Calculated properties

Within HSE06 + spin-orbit coupling, Ag2SiSe3 (space group Cmc21) is found to have a Seebeck coefficient S_a of the undoped material at 900 K of -143 μV K⁻¹, a Seebeck tensor component S_bb at 900 K without doping of -662 μV K⁻¹ and a c-axis Seebeck coefficient α_c (undoped, T = 900 K) of -729 μV K⁻¹.
Within r²SCAN+U+rVV10, Mn3VSe4 (space group P-43m, no. 215) (remark: without LO-TO splitting) is found to have a highest-frequency Γ mode without LO–TO splitting of 285 cm⁻¹.